Simulation summary

bare Cu(111), band of the bend of NH bonded to C and two Cu (the 3rd highest in wavenumber of 4 such; one mode per cell) at the reacting site after the step aniline → NHPh* + H* (aniline dissociates at a bond to H), 0.9 nm² cell
functional: PBEsol
remark: such values missed their lab check in r2SCAN+rVV10; the product may have lower forms
harmonic wavenumber: 515 cm⁻¹

the gas-phase ion-pair formation e⁻ + CoS2 → CoS⁺ + S⁻ + e⁻
functional: PBE0-D3(BJ)//ωB97X-D3(BJ)
remark: not checked against measurements; a ground state's spin is unsure
thermodynamic threshold (T = 0 K): 8.94 eV